Calculated properties

| Compound | Symmetry | System | Functional | Remark | Result |
|---|---|---|---|---|---|
| SiH2Cl2* dissociation into SiHCl2* and H* on Si-terminated TaSi2(10-12) with 15.7 preadsorbed F atoms per nm² | - | in-plane cell area 1.53 nm² | rev-vdW-DF2 | this method missed its lab check on clean surfaces' barriers; the surface itself rearranges; the layer rearranges into a lower form than its reference; it may split as it lands; the layer has a lower arrangement that the search missed; counts from the reactant's rearranged layer; the search may have missed a lower arrangement of the layer; may include a further rebuilding of the surface | activation barrier from the adsorbed reactant 1.75 eV |
| theta-Al2O3 | #12 | H–Mg complex (H(i)–Mg(Al)), charge +1, spin 1/2, on the Al site with 6 O at a mean 1.93 Å, about C1 symmetry, nucleus: Al with 6 O at 1.87 to 1.98 Å, 1.98 Å from the atom with the most spin | PBEsol on HSE06 geometries | HSE06, which gave the structure, may spread the hole too far | quadrupole coupling eQVzz/h of ²⁷Al 3.32 MHz; net spin on the atom (in its Voronoi cell) -0.004 electrons |
| SiH2I adsorbed on Si-terminated MnP-type RhSi(011) (axes b < a < c) precovered with 4.4 CH2CHCH2 per nm² | - | 1.58 nm² cell | rev-vdW-DF2 | the layer rearranges into a higher form than its reference, and a lower one may exist | shortest bond from adsorbate Si to surface Rh 2.32 Å; shortest bond from adsorbate H to surface Rh 1.73 Å; longest Si-H bond length within the adsorbate 1.69 Å; Si-I bond length within the adsorbate 2.56 Å |
| O at an interstitial site near the interface between (11-20)-oriented 4H-SiC and its SiO2 overlayer | - | depth of 0.8 Å in amorphous SiO2 from interface 1, 2 Si neighbor(s) in charge state +1, 2 Si neighbor(s) in charge state -2 | HSE06 | one site in one model; the defect moves or rebonds away from this site | net spin moment (charge state 0) 0.00 μB; length of the O atom's shortest bond, to Si (charge state 0) 1.573 Å; intrinsic atomic orbital (IAO) charge of the O atom (charge state 0) -0.91 e |
| β-Ga2O3 | - | Co dopant on a Ga site, Ga site, CN = 6 (O), d_avg = 2.00 Å, M = 0 μB (q = 0), 1 μB (q = -1), metastable at q = -1 | DD-r2SCAN | the spin is unsure; a lower electronic state was found | transition level above valence band (0/-1) 3.57 eV; transition level below conduction band (0/-1) 1.97 eV |
| lone Bi adatom at a square-microfaceted A step on Hf(0001) | - | - | transition-state theory on PBEsol | the same calculation in r2SCAN+rVV10 missed its lab check on barriers | rate per path of hopping along the step's foot (25 °C) 7.4e+07 s⁻¹; rate per path of hopping along the step's foot (100 °C) 5.1e+08 s⁻¹; rate per path of hopping along the step's foot (250 °C) 4.6e+09 s⁻¹; rate per path of hopping along the step's foot (400 °C) 1.6e+10 s⁻¹ |
| free-standing (-111) slab of monoclinic (P21/c) ZrO2 with 6 cation layers | - | clean surfaces, 1 Zn substituting for Zr and 1 O vacancy per 44 Å² cell, dopants in the central layers | one-shot HSE06 on r2SCAN+rVV10 orbitals and geometries | not checked against measurements | solution energy (taking up wurtzite ZnO and giving off monoclinic ZrO2) 2.060 eV per Zn |
| densified a-SiO2 | - | reaction Si-O + NH3 → Si-NH2 + H-O of one molecule with one Si-O bond, scission of a representative 1.62 Å bond, with 4 O around the attacked silicon and 2 Si subtending 137° at the leaving oxygen | r2SCAN on r2SCAN+rVV10 geometries | barely checked against measurements; the glass is a bond-switching model; probably about 0.2 eV too low, to judge by coupled cluster on molecules; the attacked bond doesn't fully break | transition-state energy (relative to the free gas and the empty glass) 2.61 eV |
| N(CH3)2 ligand loss, Al(N(CH3)2)2(C5H5)(ads) → Al(N(CH3)2)(C5H5)(ads) + N(CH3)2(ads), on the Al-terminated Ni2Al3(10-11) surface | - | - | rev-vdW-DF2 | this method missed its lab check | energy of the transition state relative to the gas-phase reactant -2.41 eV |
| thermal ALD of iridium on Ir(211) from (1,5-cyclooctadiene)(cyclopentadienyl)iridium and O2 | - | doses: 10 Pa for 2 s then 100 Pa for 10 s, with 5 s purges, cod: 1,5-cyclooctadiene | a mean-field microkinetic model on RPBE//rev-vdW-DF2 (worse than guessing on published processes) | this model missed its lab check; every site acts as a step edge in the model; the precursor already loosens a ligand as it lands; the model has no sink for the precursor's carbon, so any that stays limits growth; crowding rests on a rough rule; etching; that may be false, as this functional puts deposition too far uphill; etching may be this functional's error | net Ir growth per cycle (100 °C) -0.38 atoms/nm²; net Ir growth per cycle (200 °C) -7.9 atoms/nm²; net Ir growth per cycle (300 °C) -4600 atoms/nm²; net Ir growth per cycle (400 °C) -23000 atoms/nm² |
| intermediate 2 of the Si(GeH3)(OH)2-GeH3 + OH⁻ reaction in water (Si–Ge scission, cluster model of SiGe) | - | 2 further explicit waters, etchant at 1 mol/L, associative path; at this point: with the bond broken and a new group on the center | B3LYP-D4/C-PCM | - | Si-Ge distance (bond to the leaving group) 4.270 Å |
| V_In near the In0.5Ga0.5As/InP(001) interface, with the In0.5Ga0.5As pseudomorphic | - | 8.1 Å from interface 1 on the In0.5Ga0.5As side, site with 4 As neighbors | HSE06 | one site in one model; the defect moves or rebonds away from this site; not converged with the cell's size; this method missed its lab check; includes rebonding | mass-weighted displacement ΔQ between the charge states (+1/-2) 22.7 amu^½ Å |
| Si_2O≡Si• center near the interface in model 2 of HfO2/SiO2 on Si(001) | - | 0.5 Å into the Si from interface 4, the lower (001) face of Si against SiO2, total charge 0, reaction: Si• + H2 → Si-H + H | RPBE | one path at one site in one model; the same calculation in HSE06 missed its lab check | reaction energy from separated reactants to separated products 1.08 eV |
| a-In-Ga-O (cation ratio In:Ga = 3:1) | - | O atom (of a hydroxyl; neighbours In at 2.25 Å (which has 6 O), In at 2.25 Å (6 O), In at 2.63 Å (6 O); H at 0.972 Å; 0.97 Å from the defect) at interstitial H (charge +1; as a hydroxyl; nearest metals Ga at 2.5 Å, In at 2.5 Å, In at 2.6 Å, In at 2.6 Å and In at 3.1 Å), convolved with a 1 eV broadening function, energies calibrated on the observed peak of ZnO | r2SCAN with a full core hole | not checked against measurements; a learned potential made the glass | peak cross-section of the O K-edge absorption (1st of 2 peaks) 1.60 Mb; peak cross-section of the O K-edge absorption (2nd of 2 peaks) 1.07 Mb |
| RuO2 | #136 | F at a vacancy trap on the Ru sublattice | r²SCAN | not checked against measurements; run without spin, though r2SCAN would give the crystal moments | log10 of the vacancies per host atom needed to trap half of the F (100 °C) -29.2; log10 of the vacancies per host atom needed to trap half of the F (400 °C) -16.1; log10 of the vacancies per host atom needed to trap half of the F (800 °C) -10.0 |
| threefold-coordinated Ge with two Si and one Ge neighbours and an unpaired dangling bond, near SiO2 on relaxed Si0.5Ge0.5(001) | - | 0.5 Å into the Si0.5Ge0.5 from interface 2, total charge 0, reaction: Ge-H + HCl → Ge-Cl + H2 | RPBE | one path at one site in one model; the start differs between HSE06 and r2SCAN; not checked against measurements | energy of the initial state relative to the neutral passivated site alone and HCl in the gas 1.85 eV |